La2STeH2 [P-3m1], +3% uniaxial strain along [1-100] by DD-RSH-CAM -> computed VBM–CBM gap 2.56 eV